NaKRbSb (space group P63mc, no. 186) | HSEsol | computed band gap 0.89 eV
Cr2LiAsO6 (space group R3, no. 146) | r²SCAN+U | computed band gap 2.32 eV